Simulation summary

- Pt3Au2Cu (P-3m1), uniaxial strain ∥ [1-100]: -1.5%, transverse dimensions constant: GGA-PBEsol lowest optical phonon frequency at Γ (imaginary shown as negative) 30.12 cm^-1
- Ta4WMoRu2 (Amm2): GGA-PBEsol mean atomic volume 15.9 A^3/atom